Simulation summary

PBE0-D3(BJ)//ωB97X-D3(BJ) gives the gas-phase dissociative electron attachment e⁻ + Ru(CNMe) → Ru⁻ + CNMe (CNMe: methyl isocyanide) (remark: not checked against measurements; an atom's spin-orbit lowering may be too small) a thermochemical reaction threshold ΔE(0 K) of 1.16 eV. r2SCAN+rVV10 gives single Pt atom on freestanding pristine graphene (at the first-order saddle point of the penetration path) (remark: the spin state depends on the k-mesh) a Hirshfeld atomic spin moment, Pt of 0.11 μ_B and a net spin magnetization of 0.95 μ_B. ωB97M-V/SMD//B3LYP-D4 with 12 explicit outer waters gives [TiOCl3(H2O)2]⁻(aq) (octahedral, spin multiplicity 1) an intrinsic atomic orbital charge summed over the explicit outer waters of -0.06 e. LAK ΔSCF on r2SCAN geometries predicts that an O atom (of a hydroxyl; neighbours Zn at 1.95 Å (which has 4 O), Ga at 2.04 Å (5 O), In at 2.62 Å (4 O); H at 0.981 Å; 0.98 Å from the defect) at interstitial H (charge -1; as a hydroxyl; nearest metals Zn at 2.4 Å, Ga at 2.6 Å, Ga at 2.7 Å, Zn at 3.0 Å and Ga at 3.0 Å) in amorphous mixed oxide of indium, gallium and zinc in the atomic proportions 1:1:2 (remark: a learned potential made the glass; metals trap two of the electrons, and in HSE06 such forms are almost never as stable as charge +1; without the cell's charged background, about 0.2 eV higher per unit of positive charge) has a ΔBE(O 1s) relative to the O mean in the defect-free film of 1.26 eV. PBEsol ΔSCF on r2SCAN+rVV10 geometries gives a surface Si atom (bonded to 3 Co and 2 Si, and to N of the adsorbate; level with the adsorbate-free surface's top heavy atom; one of 2 alike) beside intact adsorbed NO on bare CoSi2(111), ending in a Si-Co-Si trilayer (coverage 0.91 per nm²) (remark: its lab check passed, but had no case like this) a Si 2p3/2 core-level binding energy relative to E_F (calibrated against one experimental peak) of 99.66 eV and a XPS chemical shift of Si 2p3/2 from the substrate component of 0.09 eV. HSE gives the Cl(i) defect in cristobalite-like germanium diselenide (#122) a d_NN(Cl–Ge) at q = +1 of 2.22 angstrom and a d_NN(Cl–Ge) at q = -1 of 2.33 angstrom. scalar-relativistic r2SCAN predicts that an isolated neutral Na–Sr atom pair (most stable electronic state found, E = 0 for the dissociated atoms) (remark: not checked against measurements) has an interatomic potential at 0.5 Å of 880.9 eV, an interatomic potential at 0.6 Å of 510.6 eV, an interatomic potential at 0.7 Å of 299.6 eV, an interatomic potential at 0.8 Å of 185.3 eV, an interatomic potential at 0.9 Å of 121.3 eV and an interatomic potential at 1 Å of 83.27 eV. r²SCAN gives carbon (#227) (stretched along [210], otherwise unconstrained) a transverse strain ε_⊥ orthogonal to [001] and the load under an applied tensile strain of 15% of -0.2 % and a transverse strain ε_⊥ orthogonal to [001] and the load under an applied tensile strain of 17.5% of -0.2 %. rev-vdW-DF2 predicts that Ru(C2H4)Cp(CO)2 adsorbed on Ru(10-15) (remark: some starts fell apart, so it may be short-lived) has an adsorbate net charge from Bader charge analysis of -1.53 e, a work function change upon adsorption at one adsorbate per 1.69 nm² of -0.49 eV and a top harmonic vibrational frequency of the adsorbed species of 3141 cm⁻¹. RPBE//rev-vdW-DF2 gives Si2H6 on Si-terminated C54 TiSi2(111) with preadsorbed CH3CH(CH3)O (4.4 nm⁻²) (1.36 nm² of surface per periodic cell) (remark: the same calculation in rev-vdW-DF2 missed its lab check on clean surfaces; the surface itself rearranges; the layer rearranges into a lower form than its reference; an adsorbed state may be short-lived; the search may have missed a lower arrangement of the layer; it binds differently on the clean surface) a shift in adsorption energy vs. the clean surface (positive if weaker) of -0.07 eV. PBEsol on HSE06 geometries gives Ge on Si's site next to interstitial F in alpha-quartz SiO2 (P3221) (charge 0, spin 1/2, about C1 symmetry, nucleus: F with 1 Ge at 1.82 Å and 1 O at 2.02 Å, part of the defect, 2.02 Å from the atom with the most spin) (remark: HSE06, which gave the structure, may spread the hole too far) a spin-up minus spin-down electron count in the atom's Voronoi cell of 0.267 electrons. HSE predicts that the H(i) defect in indium(III) phosphide (net charge -1 e) (remark: rough, as it relaxed to another structure than r2SCAN's; that move may be an artifact of one k-point) has an interatomic distance r between H and its 5th–6th closest P atoms of 3.08 angstrom.